Computed values

Formula	Symmetry	System	Theory	Remark	Result
CaCu2O2	I41/amd, tetragonal	-2% biaxial strain parallel to (001)	PBE	doubtful	ε_zz (z normal to the (001) plane) 1.396 %
3R-MoS2	R3m	-1% biaxial strain in the (0001) plane	GW (G₀W₀@PBEsol)	-	calculated smallest valence-to-conduction band gap at the same k-point 2.437 eV
HgSTe2Zn2	P3m1, trigonal	-	Stillinger-Weber (force field)	-	V/N 26.8 Å³ per atom
wolframite-type scandium niobate	-	+2% equibiaxial strain in (001), other strain components zero	r2SCAN	-	average distance from each atom to its closest neighbor 1.958 Å; shortest O–neighbor distance in the first coordination shell 1.894 Å; largest O–ligand distance in the first coordination shell 2.254 Å
BSb	F-43m	-	PBE	-	hole eff. mass (directional harmonic avg.) 0.203 m0
CdCo2Hg	Fm-3m, cubic	-	PBE	not the ground state; without LO-TO splitting	highest phonon wavenumber at q = 0 (without LO–TO splitting) 189 cm-1
Ag2AlAsRu2	P4mm, tetragonal	-	PET-OMAD-S (machine-learned potential)	-	lowest optical-branch frequency at the BZ center (negative for an imaginary mode) 62.03 cm-1
Ba2O6TiZr	P4mm, tetragonal	-1.5% biaxial strain parallel to (110)	PBE	-	ε_zz (z normal to the (110) plane) 0.965 %
FeLaSe3	Pm-3m, cubic	using the LaFeS3 cell parameters	SCAN	-	DOS near E_F (about ±0.2 eV) 0.785 states/eV per atom; near-E_F spin polarization -69.05 %; highest spin magnetic moment among all atomic sites 2.525 μB
HgSr	Pm-3m, cubic	using the CaHg cell parameters	PBE	-	calculated band gap 0.00 eV
C8HfTi5W2	C2/m, monoclinic	[010]–[001] shear strain: +3.38%	r2SCAN	-	average distance from each atom to its closest neighbor 2.153 Å; shortest C–neighbor distance in the first coordination shell 2.128 Å; largest C–ligand distance in the first coordination shell 2.262 Å
WMoO6	Amm2	-	PBE	doubtful: the gap is so narrow that the bands may be crossed or inverted	calculated band gap 0.12 eV